DFT results

α-PbO2-type MgH2 was studied in LDA, where its calculated band-gap energy equals 3.29 eV.
Pb2Cd2SeTe3 in Fmm2 was studied in PBEsol, where its formation energy equals -0.25 eV/atom.
Within PBEsol, ScLiTe2 in Pnnm is found to have an average volume per atom of 24.6 Å3/atom.
Within PET-MAD-S 1.6 (machine-learned potential), RhAgCs2F6 in Fm-3m is found to have an arithmetic mean of the Voigt and Reuss shear moduli of 14.88 GPa, a Young's modulus E in the Hill approximation of 40.82 GPa, an elastic stiffness c11 of 68.62 GPa, an elastic stiffness c12 of 45.06 GPa, an elastic stiffness c44 of 17.40 GPa and a VRH Poisson's ratio of 0.371.
Within vdW-DF-cx, TaNbIr10 in C2/m is found to have a density of electronic states g(E) within roughly 0.4 eV on either side of the Fermi level of 0.684 states/eV per atom.
Within HSE06, CuYBaS2Te in Cmcm (in the BaLaCuS2Te lattice) is found to have a calculated band-gap energy of 1.47 eV.
Within PBEsol, inverse perovskite InTi3N (+2% isotropic strain within the (001) plane) is found to have an elastic strain energy of 3.903 meV/atom and a mean in-plane normal stress in the tension-positive convention of 3.224 GPa.
Within MS2, CaNaSb in F-43m is found to have a hole effective mass m_h* harmonically averaged over directions of 1.740 m_0 and an optical transition energy (median) of 3.855 eV.
Zn2Hg2MgSe5 in R3m was studied in PET-OMat-S (machine-learned potential), where its average volume per atom equals 27.1 Å3/atom.
K2TeAt6 in I4/m was studied in PBEsol, where its arithmetic mean of the Voigt and Reuss shear moduli equals 4.78 GPa, its Young's modulus E in the Hill approximation equals 12.96 GPa, its elastic stiffness c11 equals 25.60 GPa, its elastic stiffness c12 equals 8.44 GPa and its elastic stiffness c13 equals 10.44 GPa.
Within BLYP, InScS3 in P2/m (remark: doubtful: it includes the strain energy of another functional's geometry) is found to have a formation energy of -1.16 eV/atom.
Ni5Rh4Ru in P3m1 ((0001)-plane biaxial strain: +2.25%, cell clamped out of plane) was studied in r2SCAN, where its mean distance to the closest neighbouring atom equals 2.553 Å, its smallest first-neighbour distance of ruthenium equals 2.533 Å and its longest center-to-vertex distance in the Ru coordination polyhedron equals 2.694 Å.
Li2CdSiS2Se2 in Pc was studied in HSE06 (remark: doubtful: it includes the strain energy of another functional's geometry), where its energy relative to the Fmm2 ordering equals -2.696 meV/atom.
Within PBEsol, In2Ir in Fddd ((001)-plane biaxial strain: +3%, cell clamped out of plane) is found to have a density of electronic states g(E) within roughly 0.4 eV on either side of the Fermi level of 0.570 states/eV per atom, an elastic strain energy of 29.40 meV/atom and a mean in-plane normal stress in the tension-positive convention of 7.381 GPa.
Within MACE-MPA-0 (machine-learned potential), AlLaSe2 in Cm (under 1.5 GPa pressure) is found to have an average volume per atom of 24.8 Å3/atom.
Within PBEsol, Al2AsBi in I-42d is found to have a calculated minimum direct energy gap of 0.665 eV.